Simulation summary

formula, space group, functional, formation energy from the elements [eV per atom]
IrRh2Pt, "I-4m2, tetragonal", MS0, 0.0
La2NCl, "R-3m, rhombohedral", DFT (r2SCAN), -1.9